Calculated properties

We ran DFT (r2SCAN) on the (110) face of Ti2TaSn (space group P4/mmm, No. 123) (9.6 Å film) and found that its D(E) averaged from about 0.2 eV below to about 0.2 eV above E_F is 1.047 states/eV per atom. When the (110) face of ScPt2Zn (space group P4/mmm, No. 123) (7.0 Å film) is calculated with DFT (PBEsol), the D(E) averaged from about 0.2 eV below to about 0.2 eV above E_F is 0.321 states/eV per atom. When a (110) surface slab of HfZrAg2 (about 7 Å thick, with Lu for the outermost Zr) is calculated with mBEEF, the D(E) averaged from about 0.2 eV below to about 0.2 eV above E_F is 0.808 states/eV per atom. We ran WC on the (0001) face of Co2GaGe2 (space group P-3m1, No. 164) (18.9 Å film) and found that its D(E) averaged from about 0.2 eV below to about 0.2 eV above E_F is 0.398 states/eV per atom.